First-principles data

nickel germanide (NiGe) (Pnma), MnP-type, b < a < c, uniaxial tension along [001], all other stress components relaxed; r²SCAN; shortest Ni–Ni bond length at peak stress among bonds present in the unstrained crystal 2.64 Å; d_max(Ni–Ni) at peak stress over the neighbour pairs of the undeformed lattice 3.12 Å; shortest Ni–Ge bond length at peak stress among bonds present in the unstrained crystal 2.36 Å; length of the longest original Ni–Ge bond at the stress maximum 2.52 Å